First-principles data

Cd3O2F2 (space group No. 14) / hybrid DFT (HSE06) / theoretical minimum vertical gap between the valence and conduction bands: 2.53 eV / bandgap calculated with spin–orbit coupling (SOC): 2.40 eV
CaGa4S7 (space group No. 31) / DFT (r2SCAN) / theoretical minimum vertical gap between the valence and conduction bands: 3.18 eV
Sr3TiVO7 (space group No. 107) / hybrid DFT (HSE06) / theoretical minimum vertical gap between the valence and conduction bands: 2.37 eV
C10H9O3N2Cl·H2O (space group No. 1) / r2SCAN+rVV10 / theoretical minimum vertical gap between the valence and conduction bands: 3.00 eV
C4HBr2NO2 (space group P21/c) / hybrid DFT (HSE06) / theoretical minimum vertical gap between the valence and conduction bands: 2.97 eV / bandgap calculated with spin–orbit coupling (SOC): 2.95 eV
orthorhombic Cu2ZnSiSe4 / hybrid DFT (HSE06) / theoretical minimum vertical gap between the valence and conduction bands: 1.68 eV / bandgap calculated with spin–orbit coupling (SOC): 1.66 eV [experimental value: smallest direct gap = 2.35 eV (wurtz-stannite, 300 K), band gap = 2.2 eV (wurtz-stannite, 300 K, indirect)]
MgFeSiO4 (space group No. 62) / hybrid DFT (HSE06) / theoretical minimum vertical gap between the valence and conduction bands: 3.92 eV
(VO)2P2O7 (space group No. 60) / hybrid DFT (HSE06) / theoretical minimum vertical gap between the valence and conduction bands: 3.60 eV
C17H21N (space group P-1) / hybrid DFT (HSE06) / theoretical minimum vertical gap between the valence and conduction bands: 4.87 eV / bandgap calculated with spin–orbit coupling (SOC): 4.84 eV
Ba3Al10GeO20 (space group No. 12) / hybrid DFT (HSE06) / theoretical minimum vertical gap between the valence and conduction bands: 6.38 eV / bandgap calculated with spin–orbit coupling (SOC): 6.27 eV
SrAg2GeSe2S2 (space group No. 5) / hybrid DFT (HSE06) / theoretical minimum vertical gap between the valence and conduction bands: 1.28 eV / bandgap calculated with spin–orbit coupling (SOC): 1.11 eV
MnSiF6 (space group No. 14) / hybrid DFT (HSE06) / theoretical minimum vertical gap between the valence and conduction bands: 6.83 eV
KMnClF2 (space group No. 123) / hybrid DFT (HSE06) / theoretical minimum vertical gap between the valence and conduction bands: 5.47 eV
Ba4Zr3S10 (space group No. 139) / hybrid DFT (HSE06) / theoretical minimum vertical gap between the valence and conduction bands: 1.56 eV / bandgap calculated with spin–orbit coupling (SOC): 1.19 eV
Ho7PtI12 (space group R-3) / hybrid DFT (HSE06) (remark: 4f levels left out) / theoretical minimum vertical gap between the valence and conduction bands: 0.55 eV / bandgap calculated with spin–orbit coupling (SOC): 0.47 eV
Cs2Pd3Se4 (space group Fmmm) / hybrid DFT (HSE06) / theoretical minimum vertical gap between the valence and conduction bands: 2.08 eV / bandgap calculated with spin–orbit coupling (SOC): 1.80 eV
C18H14N2 (space group No. 7) / r2SCAN+rVV10 / theoretical minimum vertical gap between the valence and conduction bands: 3.24 eV
PbZnBr4 (space group No. 141) / hybrid DFT (HSE06) / theoretical minimum vertical gap between the valence and conduction bands: 4.24 eV / bandgap calculated with spin–orbit coupling (SOC): 3.46 eV / theoretical smallest same-k valence-to-conduction gap with SOC: 3.47 eV
NaSn2F5 (space group No. 133) / hybrid DFT (HSE06) / theoretical minimum vertical gap between the valence and conduction bands: 4.47 eV / bandgap calculated with spin–orbit coupling (SOC): 4.46 eV / theoretical smallest same-k valence-to-conduction gap with SOC: 4.46 eV
Al2Se3 (space group No. 109) / r2SCAN+rVV10 / theoretical minimum vertical gap between the valence and conduction bands: 2.99 eV [experimental value: Al2Se3 (wurtzite, P63mc): band gap = 3.1 eV (298 K)]
inverse spinel Mg2TiO4 (space group No. 74) / hybrid DFT (HSE06) / theoretical minimum vertical gap between the valence and conduction bands: 4.40 eV / bandgap calculated with spin–orbit coupling (SOC): 4.36 eV
AgScSeS (space group No. 160) / hybrid DFT (HSE06) / theoretical minimum vertical gap between the valence and conduction bands: 2.75 eV / bandgap calculated with spin–orbit coupling (SOC): 1.84 eV
YSiO2N (space group No. 63) / DFT (r2SCAN) / theoretical minimum vertical gap between the valence and conduction bands: 4.60 eV
Li2CaMnI6 (space group No. 146) / hybrid DFT (HSE06) / theoretical minimum vertical gap between the valence and conduction bands: 4.31 eV / bandgap calculated with spin–orbit coupling (SOC): 3.93 eV